Computed values

Q: What does transition-state theory on rev-vdW-DF2 with r2SCAN+rVV10's prefactor give for a single Ta adatom on monolayer h-BN under 1.5% of biaxial tension (remark: the same calculation in r2SCAN+rVV10 missed its lab check on barriers; functionals disagree on its spin)?
A: The site-to-site jump frequency per path along the easiest direction at 25 °C is 2.7e+09 s⁻¹ and the site-to-site jump frequency per path along the easiest direction at 100 °C is 7.5e+09 s⁻¹.

Q: What does transition-state theory on RPBE with PBEsol's prefactor give for a single Cl adatom on W(211) (remark: the same calculation in r2SCAN+rVV10 missed its lab check on barriers)?
A: The site-to-site jump frequency per path along the easiest direction at 25 °C is 4.1e+06 s⁻¹, the site-to-site jump frequency per path along the easiest direction at 100 °C is 7e+07 s⁻¹, the site-to-site jump frequency per path along the easiest direction at 250 °C is 1.7e+09 s⁻¹ and the site-to-site jump frequency per path along the easiest direction at 400 °C is 1e+10 s⁻¹.

Task: estimate the transition-state theory on PBEsol with r2SCAN+rVV10's prefactor result for a C adatom on Mo(211) (remark: the same calculation in r2SCAN+rVV10 missed its lab check on barriers).
Answer: site-to-site jump frequency per path along the easiest direction at 25 °C 4.6e-06 s⁻¹, site-to-site jump frequency per path along the easiest direction at 100 °C 0.021 s⁻¹, site-to-site jump frequency per path along the easiest direction at 250 °C 320 s⁻¹ and site-to-site jump frequency per path along the easiest direction at 400 °C 67000 s⁻¹

Q: What does transition-state theory on r2SCAN+rVV10 with RPBE's prefactor give for an Al adatom on Fe(100) (remark: this method missed its lab check on barriers)?
A: The site-to-site jump frequency per path along the easiest direction at 25 °C is 0.0011 s⁻¹, the site-to-site jump frequency per path along the easiest direction at 100 °C is 1.5 s⁻¹, the site-to-site jump frequency per path along the easiest direction at 250 °C is 6100 s⁻¹ and the site-to-site jump frequency per path along the easiest direction at 400 °C is 600000 s⁻¹.

Q: What does transition-state theory on r2SCAN+rVV10 give for an individual Sn atom on an uncovered AlN(10-10) substrate (remark: this method missed its lab check on barriers; assumes that the spin changes freely along the path)?
A: The site-to-site jump frequency per path along the easiest direction at 25 °C is 8.3e+07 s⁻¹, the site-to-site jump frequency per path along the easiest direction at 100 °C is 6.9e+08 s⁻¹, the site-to-site jump frequency per path along the easiest direction at 250 °C is 7.8e+09 s⁻¹ and the site-to-site jump frequency per path along the easiest direction at 400 °C is 3e+10 s⁻¹.

Q: What does transition-state theory on rev-vdW-DF2 with r2SCAN+rVV10's prefactor give for an isolated Mg adatom on clean wurtzite ZnO(10-10) (remark: the same calculation in r2SCAN+rVV10 missed its lab check on barriers; the adatom is metastable, as it's lower once it enters or rearranges the surface)?
A: The site-to-site jump frequency per path along the easiest direction at 25 °C is 1.2e+08 s⁻¹, the site-to-site jump frequency per path along the easiest direction at 100 °C is 1.1e+09 s⁻¹, the site-to-site jump frequency per path along the easiest direction at 250 °C is 1.2e+10 s⁻¹ and the site-to-site jump frequency per path along the easiest direction at 400 °C is 4.8e+10 s⁻¹.

Task: estimate the transition-state theory on r2SCAN+rVV10 result for an isolated Co adatom on Ir(111) under 1.5% biaxial compressive strain (remark: not checked against measurements).
Answer: site-to-site jump frequency per path along the easiest direction at 25 °C 1.6e+09 s⁻¹, site-to-site jump frequency per path along the easiest direction at 100 °C 7e+09 s⁻¹, site-to-site jump frequency per path along the easiest direction at 250 °C 3.7e+10 s⁻¹ and site-to-site jump frequency per path along the easiest direction at 400 °C 9.2e+10 s⁻¹

Q: What does transition-state theory on r2SCAN+rVV10 give for a Sn adatom on Au(111) (remark: this method missed its lab check on barriers; only a scale, as the barrier is under 3 kT)?
A: The site-to-site jump frequency per path along the easiest direction at 250 °C is 1.2e+11 s⁻¹ and the site-to-site jump frequency per path along the easiest direction at 400 °C is 2.1e+11 s⁻¹.

Task: estimate the transition-state theory on PBEsol with r2SCAN+rVV10's prefactor result for a Cr adatom on Ta(110) (remark: the same calculation in r2SCAN+rVV10 missed its lab check on barriers).
Answer: site-to-site jump frequency per path along the easiest direction at 25 °C 1.2e+06 s⁻¹, site-to-site jump frequency per path along the easiest direction at 100 °C 2.1e+07 s⁻¹, site-to-site jump frequency per path along the easiest direction at 250 °C 5.5e+08 s⁻¹ and site-to-site jump frequency per path along the easiest direction at 400 °C 3.4e+09 s⁻¹

Q: What does transition-state theory on r2SCAN+rVV10 give for a single B adatom on Rh(100) (remark: this method missed its lab check on barriers; the saddle lies beneath the surface; the program warned about an electronic state)?
A: The site-to-site jump frequency per path along the easiest direction at 25 °C is 4.4e-10 s⁻¹, the site-to-site jump frequency per path along the easiest direction at 100 °C is 1.5e-05 s⁻¹, the site-to-site jump frequency per path along the easiest direction at 250 °C is 2.4 s⁻¹ and the site-to-site jump frequency per path along the easiest direction at 400 °C is 1800 s⁻¹.

Q: What does transition-state theory on r2SCAN+rVV10 with RPBE's prefactor give for a single Al adatom on Ni(111) under 1.5% of biaxial compression (remark: not checked against measurements; only a scale, as the barrier is under 3 kT)?
A: The site-to-site jump frequency per path along the easiest direction at 25 °C is 1.6e+11 s⁻¹, the site-to-site jump frequency per path along the easiest direction at 100 °C is 2.8e+11 s⁻¹, the site-to-site jump frequency per path along the easiest direction at 250 °C is 5.4e+11 s⁻¹ and the site-to-site jump frequency per path along the easiest direction at 400 °C is 7.8e+11 s⁻¹.

Task: estimate the transition-state theory on r2SCAN+rVV10 result for a Co adatom on Zn(0001) (remark: this method missed its lab check on barriers; the adatom is metastable, as it's lower once it enters or rearranges the surface; functionals disagree on its spin; only a scale, as the barrier is under 3 kT).
Answer: site-to-site jump frequency per path along the easiest direction at 25 °C 3.5e+11 s⁻¹, site-to-site jump frequency per path along the easiest direction at 100 °C 5.5e+11 s⁻¹, site-to-site jump frequency per path along the easiest direction at 250 °C 9.1e+11 s⁻¹ and site-to-site jump frequency per path along the easiest direction at 400 °C 1.2e+12 s⁻¹

Q: What does transition-state theory on RPBE with r2SCAN+rVV10's prefactor give for an individual Na atom on an uncovered TaC(100) substrate (remark: the same calculation in r2SCAN+rVV10 missed its lab check on barriers; the program warned about an electronic state)?
A: The site-to-site jump frequency per path along the easiest direction at 25 °C is 4.9e+10 s⁻¹.

Q: What does transition-state theory on HSE06//r2SCAN+rVV10 with r2SCAN+rVV10's prefactor give for a single Cr adatom on F-terminated Si(111) (one F per surface Si atom) (remark: the same calculation in r2SCAN+rVV10 missed its lab check on barriers; the program warned about an electronic state; an idealized termination)?
A: The site-to-site jump frequency per path along the easiest direction at 25 °C is 5.1e+10 s⁻¹ and the site-to-site jump frequency per path along the easiest direction at 100 °C is 1.2e+11 s⁻¹.

Task: estimate the transition-state theory on r2SCAN+rVV10 result for a H adatom on Al(100) (remark: this method missed its lab check on barriers).
Answer: site-to-site jump frequency per path along the easiest direction at 25 °C 1.4e+09 s⁻¹, site-to-site jump frequency per path along the easiest direction at 100 °C 1e+10 s⁻¹, site-to-site jump frequency per path along the easiest direction at 250 °C 1.1e+11 s⁻¹ and site-to-site jump frequency per path along the easiest direction at 400 °C 4.2e+11 s⁻¹

Q: What does transition-state theory on r2SCAN+rVV10 with PBEsol's prefactor give for one molybdenum adatom on a 1×1 commensurate silver overlayer two atomic layers thick on Pt(111) (remark: not checked against measurements; the slab's magnetism may be an artefact; the added element's arrangement is assumed; only a scale, as the barrier is under 3 kT)?
A: The site-to-site jump frequency per path along the easiest direction at 25 °C is 6.6e+11 s⁻¹, the site-to-site jump frequency per path along the easiest direction at 100 °C is 7.6e+11 s⁻¹, the site-to-site jump frequency per path along the easiest direction at 250 °C is 9e+11 s⁻¹ and the site-to-site jump frequency per path along the easiest direction at 400 °C is 9.9e+11 s⁻¹.

Task: estimate the transition-state theory on RPBE result for a lone ruthenium atom on copper (111) carrying 25% of a monolayer of chlorine (remark: not checked against measurements; the search for paths was incomplete; the adatom is metastable, as it's lower once it enters or rearranges the surface; the added element's arrangement is assumed; the prefactor is assumed, and may be tenfold off).
Answer: site-to-site jump frequency per path along the easiest direction at 25 °C 820000 s⁻¹, site-to-site jump frequency per path along the easiest direction at 100 °C 2.5e+07 s⁻¹, site-to-site jump frequency per path along the easiest direction at 250 °C 1.3e+09 s⁻¹ and site-to-site jump frequency per path along the easiest direction at 400 °C 1.3e+10 s⁻¹

Task: estimate the transition-state theory on rev-vdW-DF2 result for an individual C atom on an uncovered RuAl(110) substrate (remark: the same calculation in r2SCAN+rVV10 missed its lab check on barriers).
Answer: site-to-site jump frequency per path along the easiest direction at 25 °C 5.9e-16 s⁻¹, site-to-site jump frequency per path along the easiest direction at 100 °C 2.3e-10 s⁻¹, site-to-site jump frequency per path along the easiest direction at 250 °C 0.00056 s⁻¹ and site-to-site jump frequency per path along the easiest direction at 400 °C 1.9 s⁻¹

Q: What does transition-state theory on r2SCAN+rVV10 give for a Cl adatom on Re(0001) (remark: this method missed its lab check on barriers)?
A: The site-to-site jump frequency per path along the easiest direction at 25 °C is 8.4e+07 s⁻¹, the site-to-site jump frequency per path along the easiest direction at 100 °C is 7.7e+08 s⁻¹, the site-to-site jump frequency per path along the easiest direction at 250 °C is 9.5e+09 s⁻¹ and the site-to-site jump frequency per path along the easiest direction at 400 °C is 3.8e+10 s⁻¹.

Q: What does transition-state theory on rev-vdW-DF2 with r2SCAN+rVV10's prefactor give for an individual Sb atom on an uncovered GaAs(110) substrate (remark: the same calculation in r2SCAN+rVV10 missed its lab check on barriers)?
A: The site-to-site jump frequency per path along the easiest direction at 25 °C is 4.5e+06 s⁻¹, the site-to-site jump frequency per path along the easiest direction at 100 °C is 6.2e+07 s⁻¹, the site-to-site jump frequency per path along the easiest direction at 250 °C is 1.2e+09 s⁻¹ and the site-to-site jump frequency per path along the easiest direction at 400 °C is 6.3e+09 s⁻¹.

Q: What does transition-state theory on r2SCAN+rVV10 with RPBE's prefactor give for a lone Ag atom adsorbed on Co(0001) with both in-plane lattice constants expanded by 3% (remark: not checked against measurements; only a scale, as the barrier is under 3 kT)?
A: The site-to-site jump frequency per path along the easiest direction at 25 °C is 1.4e+11 s⁻¹, the site-to-site jump frequency per path along the easiest direction at 100 °C is 2.1e+11 s⁻¹, the site-to-site jump frequency per path along the easiest direction at 250 °C is 3.3e+11 s⁻¹ and the site-to-site jump frequency per path along the easiest direction at 400 °C is 4.2e+11 s⁻¹.

Q: What does transition-state theory on r2SCAN+rVV10 give for a lone W atom adsorbed on Ti(0001) with both in-plane lattice constants expanded by 1.5% (remark: not checked against measurements; functionals disagree on its spin; the prefactor is assumed, and may be tenfold off; only a scale, as the barrier is under 3 kT)?
A: The site-to-site jump frequency per path along the easiest direction at 250 °C is 7.6e+11 s⁻¹ and the site-to-site jump frequency per path along the easiest direction at 400 °C is 1.8e+12 s⁻¹.

Task: estimate the transition-state theory on PBEsol with r2SCAN+rVV10's prefactor result for a Cr adatom on Nb(110) (remark: the same calculation in r2SCAN+rVV10 missed its lab check on barriers).
Answer: site-to-site jump frequency per path along the easiest direction at 25 °C 5.1e+07 s⁻¹, site-to-site jump frequency per path along the easiest direction at 100 °C 4.1e+08 s⁻¹, site-to-site jump frequency per path along the easiest direction at 250 °C 4.5e+09 s⁻¹ and site-to-site jump frequency per path along the easiest direction at 400 °C 1.7e+10 s⁻¹

Q: What does transition-state theory on RPBE with PBEsol's prefactor give for a Sb adatom on Pd(111) (remark: the same calculation in r2SCAN+rVV10 missed its lab check on barriers; the slab's magnetism may be an artefact; only a scale, as the barrier is under 3 kT)?
A: The site-to-site jump frequency per path along the easiest direction at 250 °C is 1.6e+11 s⁻¹ and the site-to-site jump frequency per path along the easiest direction at 400 °C is 2.8e+11 s⁻¹.